First-principles data

With r²SCAN, we obtain for BeO3Si (space group Cc) (NSP calculation) a cell volume per atom of 11.8 Å³/atom.

Calculations on NaNi4Sn2 (space group I4/mcm) with r2SCAN+rVV10 yield a formation energy from the elements of -0.12 eV atom⁻¹.

Calculations on Ag2Br4Pt (space group Cmce) with HSE yield a calculated band gap of 2.51 eV.

Calculations on MnInO3 (space group Cc) with r²SCAN yield a formation energy from the elements of -1.91 eV atom⁻¹.

With the learned potential PET-MAD, at its own relaxed structure and not DFT's, we obtain for Re3N3F14 (space group P1) a MLIP-relaxed volume of 14.10 Å³/atom, a MLIP formation energy (MLIP-relaxed structures) of -1.884 eV atom⁻¹ and a MLIP energy above competing phases (MLIP-relaxed structures) of -3 meV/atom.

With r2SCAN+U, we obtain for O6V2Zn (space group I41/amd) a total magnetic moment per atom of 0.00 Bohr magnetons per atom.

Calculations on ordered K0.5Na0.5CuTe (space group P-3m1) with r2SCAN+rVV10 yield a mass per unit volume of 4.83 g/cm^3, a formation energy ΔE_cp relative to the most competing phases of 26 meV/atom and an atomization energy per atom of 3.19 eV atom⁻¹.

Calculations on FP4Tl (space group P21/m) with r2SCAN+rVV10 yield a formation energy from the elements of -0.60 eV atom⁻¹.

Calculations on NaVF3 (space group Imma) with r2SCAN+U yield a formation energy from the elements of -2.99 eV atom⁻¹.

Calculations on Cs2KNiO4 (space group P21/m) with r2SCAN+rVV10 yield a total magnetic moment per atom of 0.00 Bohr magnetons per atom.

With GGA-PBE, we obtain for Cu4Hf3O8 (space group R-3m) a calculated band gap of 1.97 eV.

Calculations on NiC4N3 (space group Fmmm) with r2SCAN+rVV10 yield a mass per unit volume of 2.37 g/cm^3, a formation energy ΔE_cp relative to the most competing phases of 502 meV/atom and an atomization energy per atom of 5.78 eV atom⁻¹.

Calculations on AlCuSe2 (space group Pna21) with r²SCAN yield a formation energy from the elements of -0.75 eV atom⁻¹.

With GGA-PBEsol, we obtain for CuF4Li2 (space group P21/c) a frontier d bandwidth W_d of 0.38 eV, a largest hopping integral in the frontier d bands of 0.032 eV, a number of dimensions spanned by the strong hopping paths of 3 and an energy spread of the frontier d-orbital levels of 0.00 eV.

With GGA-PBE, we obtain for CsMnSb2 (space group I4/mmm) a largest atomic magnetic moment of 3.61 Bohr magnetons, a μ_0M of 0.00 T, a magnitude of the spin polarization at the Fermi level of 0.0 % and a ferromagnetic stabilization energy relative to the lowest competing magnetic order of -248 meV per magnetic atom.

Calculations on Co3Ta (space group R-3m) with r²SCAN yield a largest atomic magnetic moment of 0.99 Bohr magnetons, a μ_0M of 0.46 T, a magnitude of the spin polarization at the Fermi level of 91 % and a ferromagnetic stabilization energy relative to the lowest competing magnetic order of 6 meV per magnetic atom.

Calculations on KO4PbV (space group Pnma) with r²SCAN yield a mass per unit volume of 5.32 g/cm^3, a formation energy ΔE_cp relative to the most competing phases of -16 meV/atom and an atomization energy per atom of 5.05 eV atom⁻¹.

Calculations on Al2Si4TiZr2 (space group Cmcm) with GGA-PBE yield a cell volume per atom of 16.6 Å³/atom.

Calculations on Rb3TaTe4 (space group P-421c) with GGA-PBE yield a cell volume per atom of 45.4 Å³/atom.

With GGA-PBE, we obtain for Ge2InY2 (space group P4/mbm) a formation energy from the elements of -0.73 eV atom⁻¹.

Calculations on Cs2CoCl5 (space group P4/mmm) with r2SCAN+U+rVV10 yield a formation energy from the elements of -1.56 eV atom⁻¹.

Calculations on LiOH·3H2O (space group P1) with r2SCAN+D4 yield a mass per unit volume of 1.58 g/cm^3 and a formation energy ΔE_cp relative to the most competing phases of 43 meV/atom.

Calculations on BeCO3 (space group Pma2) with GGA-PBE yield a total magnetic moment per atom of 0.00 Bohr magnetons per atom.

Calculations on B4Ni9Zn7 (space group Cm) with r²SCAN yield a mass per unit volume of 8.12 g/cm^3, a formation energy ΔE_cp relative to the most competing phases of 44 meV/atom, an atomization energy per atom of 4.07 eV atom⁻¹ and a DOS at E_F of 0.38 per eV per atom.

Calculations on BaI6Th (space group Pmma) with r²SCAN yield a total magnetic moment per atom of 0.00 Bohr magnetons per atom.

Calculations on AgKTe2Zn (space group Cmme) with HSE yield a calculated minimum vertical gap between the valence and conduction bands of 2.27 eV.

Calculations on N3U2V (space group Immm) with r²SCAN yield a cell volume per atom of 13.0 Å³/atom.

Calculations on Cl3Gd2O3Y (space group Pmmn) with GGA-PBE yield a formation energy from the elements of -3.07 eV atom⁻¹.

With GGA-PBE, we obtain for AlB2Co2 (space group Cmmm) a total magnetic moment per atom of 0.08 Bohr magnetons per atom.

Calculations on KO8P2Sb (space group R-3) with r²SCAN yield a mass per unit volume of 3.47 g/cm^3, a formation energy ΔE_cp relative to the most competing phases of -22 meV/atom and an atomization energy per atom of 4.92 eV atom⁻¹.

With r2SCAN+rVV10, we obtain for Cs3RbO2 (space group R-3m) a cell volume per atom of 31.1 Å³/atom.

With DD-r2SCANH with spin-orbit coupling, we obtain for Ba2HgWO6 (space group R-3) an offset of the lowest direct gap above the band gap computed with DD-r²SCANH of 0.62 eV.